crystal, symmetry, system, theory, remark, defect formation energy [eV]
MoZrN₂, "P6̄m2, hexagonal", "neutral O at an interstitial site (Oᵢ), 32-atom supercell, referenced to the pure elements", DFT-PBEsol, -, -1.27
W₂Nb₂SSe₇, "P3m1, trigonal", "neutral W-on-Nb antisite defect (W_{Nb}) (site 1 of 2), 48-atom supercell, referenced to the pure elements", PBE+D3(BJ), -, 0.75
Pt₇TiSi₈, "Pm, monoclinic", "neutral Si vacancy (V_{Si}) (site 2 of 8), 32-atom supercell, referenced to the pure elements", DFT-PBEsol, -, 1.46
Al₃In₂P₅, "Cm, monoclinic", "neutral Al-on-In antisite defect (Al_{In}) (site 1 of 2), 30-atom supercell, referenced to the pure elements", PET-MAD-S 1.6 (machine-learned potential), -, -0.87
MoMnO₄, "P2/c, monoclinic", "neutral Li at an interstitial site (Liᵢ), 24-atom supercell, referenced to the pure elements", DFT-r2SCAN, not the ground state, -1.67
Cd₂TeSe, "P4̄m2, tetragonal", "neutral Cd vacancy (V_{Cd}), 32-atom supercell, referenced to the pure elements", DFT-r2SCAN, doubtful, 3.08
MoWSe₄, "P6̄m2, hexagonal", "neutral Mo vacancy (V_{Mo}), referenced to the elemental phases, 24 atoms per supercell, biaxial ε∥ = +0.75% in (0001)", optB88-vdW, doubtful: it includes the strain energy of another functional's geometry, 4.64
SnMgO₂, "Pm, monoclinic", "neutral Mg-on-Sn antisite defect (Mg_{Sn}) (site 1 of 3), 24-atom supercell, referenced to the pure elements", DFT (LDA), -, -1.89
AgCuAl, P3m1, "neutral Cu vacancy, 27-atom cell, from the pure elements", DFT-PBEsol, -, 0.90
Ta₂ZrC₃, "P3̄m1, trigonal", "neutral C vacancy (V_{C}) (next to 6 Ta), 24-atom supercell, referenced to the pure elements", DFT (LDA), doubtful: it includes the strain energy of another functional's geometry, 0.98
CuAu-ordered AlInAs₂, -, "neutral As vacancy (V_{As}), 32-atom supercell, referenced to the pure elements", DFT-PBEsol, doubtful: it includes the strain energy of another functional's geometry, 3.35
ZnBe₃O₄, "Amm2, orthorhombic", "neutral Zn vacancy (V_{Zn}), 32-atom supercell, referenced to the pure elements", PET-OMat-S (machine-learned potential), -, 4.24
B2 CsCl, -, "neutral F at an interstitial site (Fᵢ), 32-site supercell, μ_Cl at the Cl-rich limit", r2SCAN+rVV10, -, -0.58
BiTeI, "P3m1, trigonal", "neutral H at an interstitial site (Hᵢ), 27-atom supercell, referenced to the pure elements", MACE-MPA-0+D3(BJ) (machine-learned potential), -, 0.93
TaRuSb, F-43m, "neutral Ta interstitial, 24-atom cell, from the pure elements", RPBE, doubtful: it includes the strain energy of another functional's geometry, 3.30
ZrHf₃O₈, "Pmm2, orthorhombic", "neutral O vacancy (V_{O}) (site 4 of 6), 24-atom supercell, referenced to the pure elements", DFT (LDA), doubtful: it includes the strain energy of another functional's geometry, 6.67
γ-AlLiO₂, -, "neutral Al-on-Li antisite defect (Al_{Li}), 32-atom supercell, referenced to the pure elements", DFT-PBE, doubtful: it includes the strain energy of another functional's geometry, 3.96
Sn₂SeS₃, -, "neutral Sn-on-Se antisite defect (Sn_{Se}) in a sheet, 36-atom supercell, referenced to the pure elements", PET-OMat-S+D3(BJ) (machine-learned potential), -, 1.34
Mo₃WSe₂Te₆, "P3m1, trigonal", "neutral Te vacancy (V_{Te}) (site 3 of 6), 36-atom supercell, referenced to the pure elements", DFT (LDA), doubtful: it includes the strain energy of another functional's geometry, 2.85
SnGeSi₂O₈, "Cmm2, orthorhombic", "neutral Sn-on-Si antisite defect (Sn_{Si}) (site 1 of 2), 24-atom supercell, referenced to the pure elements", MACE-MPA-0 (machine-learned potential), -, 3.84
Zn₇MgO₈, "P3m1, trigonal", "neutral O vacancy (V_{O}) (site 7 of 8), 48-atom supercell, referenced to the pure elements", MACE-MPA-0 (machine-learned potential), -, 4.21
RuTaN, "P4/nmm, tetragonal", "neutral Ta-on-Ru antisite defect (Ta_{Ru}), 24-atom supercell, referenced to the pure elements", PET-MAD-S 1.6 (machine-learned potential), -, -1.49
Ga₃InSe₂S₂, "P3m1, trigonal", "neutral In-on-Ga antisite defect (In_{Ga}) (next to 1 In and 3 S), 32-atom supercell, referenced to the pure elements", MACE-MPA-0+D3(BJ) (machine-learned potential), -, 0.21
CdZnTe₂, "I4̄2d, tetragonal", "neutral Cd vacancy (V_{Cd}), 32-atom supercell, referenced to the pure elements", DFT-PBEsol, doubtful, 2.28
orthorhombic NbKO₃, -, "neutral Li at an interstitial site (Liᵢ), 30-atom supercell, referenced to the pure elements", DFT-PBE, -, -0.27
MoWN₂, "P3m1, trigonal", "neutral B at an interstitial site (Bᵢ), 36-atom supercell, referenced to the pure elements", PET-OMAD-S (machine-learned potential), -, -0.09
CdTe, -, "neutral Cd vacancy (V_{Cd}), 32-site supercell, μ_Cd at the Cd-rich limit", PET-OMat-S (machine-learned potential), -, 2.31
ZrSc, "P3m1, trigonal", "neutral Sc vacancy (V_{Sc}) (site 2 of 5), 40-site supercell, μ_Sc at the Sc-rich limit", PET-OMat-S (machine-learned potential), -, 2.17
Al₄GaCuO₈, "F4̄3m, cubic", "neutral O vacancy (V_{O}) (next to 3 Al and 1 Cu), 28-atom supercell, referenced to the pure elements", MACE-MPA-0 (machine-learned potential), -, 5.54
WNbSe₄, "P6̄m2, hexagonal", "neutral Se-on-W antisite defect (Se_{W}), referenced to the elemental phases, 24 atoms per supercell, biaxial ε∥ = -2.4% in (0001)", DFT (LDA), doubtful: it includes the strain energy of another functional's geometry, 4.63
TaSiAs, P4/nmm, "neutral B interstitial, under +1% of biaxial strain in the (001) plane, 24-atom cell, from the pure elements", DFT-PBEsol, -, 2.59
Sb₂Se₃, -, "neutral Se vacancy (V_{Se}) (site 2 of 3) in a sheet, 30-site supercell, μ_Se at the Se-rich limit", DFT-r2SCAN, doubtful: it includes the strain energy of another functional's geometry, 1.44